Calculated properties

YScAl2N4 (P1) | DFT (PBEsol) | mean nearest-neighbour (NN) distance of aluminum for a coordination number of 6: 2.171 Å
ordered Sc0.6Al0.1In0.3N (Amm2) | r2SCAN meta-GGA | mean nearest-neighbour (NN) distance of aluminum for a coordination number of 6: 2.193 Å
YScAl3N5 (Imm2) | DFT (PBE) | mean nearest-neighbour (NN) distance of aluminum for a coordination number of 6: 2.164 Å
ordered YSc0.5Al0.25In0.25N2 (P1) | DFT (PBE) | mean nearest-neighbour (NN) distance of aluminum for a coordination number of 6: 2.333 Å
Y2Al3InN6 (C2/m) | r2SCAN meta-GGA | mean nearest-neighbour (NN) distance of aluminum for a coordination number of 6: 2.128 Å
ordered Cd0.5Mg0.5AlGaO4 (Imm2) | DFT (PBEsol) | mean nearest-neighbour (NN) distance of aluminum for a coordination number of 6: 1.937 Å
ordered Sc0.5Al0.25Ga0.25N (Cm) | DFT (PBE) | mean nearest-neighbour (NN) distance of aluminum for a coordination number of 6: 2.121 Å | mean nearest-neighbour (NN) distance of gallium for a coordination number of 6: 2.193 Å
Sc3Al2InN6 (Pmm2) | DFT (PBEsol) | mean nearest-neighbour (NN) distance of aluminum for a coordination number of 6: 2.133 Å
ordered ZnGa0.5AlIn0.5O4 (C2/m) | DFT (PBE) | mean nearest-neighbour (NN) distance of aluminum for a coordination number of 6: 1.960 Å | mean nearest-neighbour (NN) distance of indium for a coordination number of 6: 2.151 Å
Li3Al2GaO6 (C2/m) | DFT (PBEsol) | mean nearest-neighbour (NN) distance of aluminum for a coordination number of 6: 1.924 Å | mean nearest-neighbour (NN) distance of gallium for a coordination number of 6: 1.989 Å
ordered ZnGa0.5Al0.5InO4 (C2/m) | DFT (PBE) | mean nearest-neighbour (NN) distance of aluminum for a coordination number of 6: 1.984 Å | mean nearest-neighbour (NN) distance of indium for a coordination number of 6: 2.171 Å
ordered Sc0.5In0.125Al0.25Ga0.125N (P2/m) | DFT (PBEsol) | mean nearest-neighbour (NN) distance of aluminum for a coordination number of 6: 2.122 Å | mean nearest-neighbour (NN) distance of gallium for a coordination number of 6: 2.208 Å
La2LuAlO6 (C2/m) | DFT (PBEsol) | mean nearest-neighbour (NN) distance of aluminum for a coordination number of 6: 1.925 Å | mean nearest-neighbour (NN) distance of lutetium for a coordination number of 6: 2.168 Å
ordered Sc0.5Al0.25In0.25N (Pmm2) | DFT-LDA | mean nearest-neighbour (NN) distance of aluminum for a coordination number of 6: 2.151 Å
YAl2InN4 (Pmmm) | DFT (PBEsol) | mean nearest-neighbour (NN) distance of aluminum for a coordination number of 6: 2.244 Å
YAlSc8N10 (Cmmm) | DFT (PBEsol) | mean nearest-neighbour (NN) distance of aluminum for a coordination number of 6: 2.211 Å
ordered Al0.5In0.5P3O9 (P1) | DFT (PBE) | mean nearest-neighbour (NN) distance of aluminum for a coordination number of 6: 1.905 Å
Zr4MnAl7 (Amm2) | DFT (PBEsol) | mean nearest-neighbour (NN) distance of aluminum for a coordination number of 6: 2.645 Å
MgAlInS4 (Imma) | DFT (PBE) | mean nearest-neighbour (NN) distance of aluminum for a coordination number of 6: 2.471 Å
ordered Sc0.6Al0.4N (C2/m) | DFT (PBEsol) | mean nearest-neighbour (NN) distance of aluminum for a coordination number of 6: 2.111 Å
ordered Sc0.5Al0.5N (C2/m) | DFT (PBE) | mean nearest-neighbour (NN) distance of aluminum for a coordination number of 6: 2.125 Å
ordered Y2In2Al0.5Ga0.5N5 (P2/m) | DFT (PBEsol) | mean nearest-neighbour (NN) distance of aluminum for a coordination number of 6: 2.200 Å | mean nearest-neighbour (NN) distance of gallium for a coordination number of 6: 2.247 Å
ScAlO3 (scandium aluminate) (C2/m) | DFT (PBE) | mean nearest-neighbour (NN) distance of aluminum for a coordination number of 6: 1.974 Å
Sc2AlN3 (C2/m) | DFT (PBEsol) | mean nearest-neighbour (NN) distance of aluminum for a coordination number of 6: 2.143 Å